Computed values

[HSE06-D3(BJ)//r2SCAN+rVV10] α-quartz SiO₂(101̄0) with 7.6 × 10¹⁴ vicinal silanols cm⁻², etch step (*O)Si(OH)3 + H2O(g) → *OH + Si(OH)4(g) (H2O breaking the last Si-O back bond, with a neighbouring group of the surface as the proton's relay; once the site has reacted with 2 H2O), A_cell = 1.31 nm²: lowest unoccupied level of the slab (after the step, with any gaseous product gone, relative to vacuum) = -2.05 eV
[HSE06-D3(BJ)//r2SCAN+rVV10] hydroxylated monoclinic HfO2(-111), with 2.3 terminal OH and 2.3 bridging OH per nm², reaction O-H* + AlMeCl2 → O-AlCl2* + CH4 (first ligand exchange), 1.31 nm² cell: lowest unoccupied level of the slab (after the step, with any gaseous product gone, relative to vacuum) = -2.06 eV
[HSE06-D3(BJ)//r2SCAN+rVV10] H:Si(100)-2×1 with both atoms of every dimer singly terminated, reaction Si-H* + Mg(EtCp)2 → Si-Mg(EtCp)* + EtCpH (ligand exchange on a hydrogen-ended surface), A_cell = 1.18 nm² (remark: its k-points omit Γ, so the gap may be too wide): lowest unoccupied level of the slab (after the step, with any gaseous product gone, relative to vacuum) = -3.03 eV
[HSE06-D3(BJ)//r2SCAN+rVV10] Ge(111):H (1 H per top Ge), etch step (*Ge)SiI3 + HCl(g) → *GeH + SiI3Cl(g) (HCl breaking the last Si-Ge back bond), A_cell = 1.25 nm² (remark: its k-points omit Γ, so the gap may be too wide): lowest unoccupied level of the slab (after the step, with any gaseous product gone, relative to vacuum) = -3.04 eV
[r2SCAN+rVV10] β-Si₃N₄(0001) slab covered with 6.0 F/nm² and 6.0 NH/nm², etch step (*N)SiF3 + COF2(g) → *N(COF) + SiF4(g) (COF2 breaking the last Si-N back bond; once the site has reacted with 2 HF), A_cell = 1.50 nm² (remark: one edge is a state of the slab's back): lowest unoccupied level of the slab (after the step, with any gaseous product gone, relative to vacuum) = -1.90 eV
[HSE06-D3(BJ)//r2SCAN+rVV10] hydroxylated α-Al₂O₃(0001) (15.3 bridging OH nm⁻²), reaction O-SiH2(NEt2)* + H2O → O-SiH2(OH)* + HNEt2 (co-reactant's ligand exchange; following O-H* + SiH2(NEt2)2 → O-SiH2(NEt2)* + HNEt2; the grafted Si is bonded to one O of the surface), A_cell = 1.37 nm²: lowest unoccupied level of the slab (after the step, with any gaseous product gone, relative to vacuum) = -0.90 eV
[r2SCAN+rVV10] H-covered Si₀.₅Ge₀.₅(100) surface (2×1, 1 H on each dimer atom), etch step (*Ge)(*Si)(*SiH)GeF + HF(g) + H2O(g) → (*Ge)(*Si)GeF2 + *SiH2 + H2O(g) (HF breaking the Ge-Si dimer bond, with H2O as the proton's relay), reacting Ge with initial Ge–F 1.77 Å, Ge–Si 2.40 and 2.46 Å and Ge–Ge 2.44 Å, 2.46 Å bond cleaved, 1.22 nm² supercell (remark: its k-points omit Γ, so the gap may be too wide; one random arrangement of the alloy): lowest unoccupied level of the slab (after the step, with any gaseous product gone, relative to vacuum) = -3.69 eV
[HSE06-D3(BJ)//r2SCAN+rVV10] hydroxylated monoclinic ZrO2(-111), with 4.5 bridging OH per nm², reaction O-Zr(OtBu)3* + H2O → O-Zr(OH)(OtBu)2* + tBuOH (co-reactant's ligand exchange; following O-H* + Zr(OtBu)4 → O-Zr(OtBu)3* + tBuOH; the grafted Zr is bonded to two O of the surface), 1.33 nm² cell: lowest unoccupied level of the slab (after the step, with any gaseous product gone, relative to vacuum) = -1.23 eV